According to transition-state theory on HSE06-D3(BJ)//r2SCAN+rVV10, the reaction C2H2N3* + H* → triazole at a full inhibitor layer of 1,2,4-triazole (bound by triazole + OH* → C2H2N3* + H2O; 2.7 per nm²) on amorphous Al2O3 with 7.2 OH per nm² (1.11 nm² cell) (remark: r2SCAN+rVV10 missed its lab check on layers' densities and losses; one patch of a glass that a learned potential made; the slab has a lower form; with estimated vibrations) has a log10 of the rate constant of the forward reaction in s⁻¹ (250 °C) of -10.7.